Calculated properties

With PBEsol on HSE06 geometries, we obtain for a nearest-neighbor F_O–Sc_Zr pair in monoclinic ZrO₂ (charge +1, spin 1/2, on the O site with 3 Zr at a mean 2.09 Å, about C1 symmetry, nucleus: Zr with 7 O at 2.04 to 2.26 Å, 2.26 Å from the atom with the most spin) (remark: the isotropic part lacks core polarization) an axial hyperfine parameter b of ⁹¹Zr (defined by A∥ = a + 2b) of 0.27 MHz.

Calculations on a nearest-neighbor Ti_Hf–Y_Hf pair in ordered Hf₀.₅Zr₀.₅O₂ (No. 7) (polar orthorhombic phase, Hf and Zr in alternate (001) planes, charge 0, spin 1/2, about C1 symmetry, nucleus: Zr with 7 O at 2.03 to 2.29 Å, 2.27 Å from the atom with the most spin) with DD-PBE0 on HSE06 geometries (remark: hardly checked against measurements for such a metal; a lower, rearranged state exists; the isotropic part lacks core polarization) yield an axial hyperfine parameter b of ⁹¹Zr (defined by A∥ = a + 2b) of -0.53 MHz.

With r2SCAN on HSE06 geometries, we obtain for the point defect P_Si in zircon-type ZrSiO₄ (charge 0, spin 1/2, about Cs symmetry, nucleus: Zr with 8 O at 2.19 to 2.33 Å, with the most spin) (remark: hardly checked against measurements for such a metal; this charge is never the stable one; the orbital term is left out, and may be large; the isotropic part lacks core polarization; in a test radical the isotropic part was over 25% off the all-electron value) an axial hyperfine parameter b of ⁹¹Zr (defined by A∥ = a + 2b) of 20.9 MHz.

Calculations on a nearest-neighbor Zr_Hf–Zr_Hf pair in monoclinic HfO₂ (No. 14) (charge -1, spin 1/2, about C1 symmetry, nucleus: Zr with 7 O at 2.10 to 2.27 Å, part of the defect, 3.29 Å from the atom with the most spin) with r2SCAN on HSE06 geometries (remark: hardly checked against measurements for such a metal; the orbital term is left out, and may be large; the isotropic part lacks core polarization; in a test radical the isotropic part was over 25% off the all-electron value) yield an axial hyperfine parameter b of ⁹¹Zr (defined by A∥ = a + 2b) of -8.80 MHz.